DD-r2SCAN + one-dimensional multiphonon theory with HSE06 coupling gives the F-H pair (F$_{\mathrm{O}}$–H$_{\mathrm{i}}$) in α-Al$_{2}$O$_{3}$ in R$\bar{3}$c (μ$_{tot}$(q = +1) = 1 μB, μ$_{tot}$(q = 0) = 0 μB) (remark: one charge is never the lowest (negative U); one vibration describes it poorly; such values missed their lab check badly, and real capture can be far faster) a σ$_{p}$(T = 300 K) for direct multiphonon capture of a hole at a defect of charge 0 of 2.4e-21 cm².
HISS + one-dimensional multiphonon theory with HSE06 coupling predicts that the F-vacancy pair (F$_{\mathrm{C}}$–V$_{\mathrm{C}}$) in 4H-SiC (both on k sites of C, spin moment 0 μB in charge state +3 and 1 μB in charge state +2, metastable in charge state +3) (remark: the repulsion is overstated; such values missed their lab check badly, and real capture can be far faster) has a σ$_{p}$(T = 300 K) for direct multiphonon capture of a hole at a defect of charge +2 of 1.6e-21 cm².
r2SCAN + one-dimensional multiphonon theory with HSE06 coupling predicts that N on O's site in HfO2 in Pca21 (on the O site with 3 Hf neighbours at a mean 2.10 Å, net spin 1 μB at charge +2 and 0 μB at charge +1, in a metastable form at charge +1) (remark: from an extrapolated curve; such values missed their lab check badly, and real capture can be far faster) has a σ$_{p}$(T = 300 K) for direct multiphonon capture of a hole at a defect of charge +1 of 2.6e-17 cm².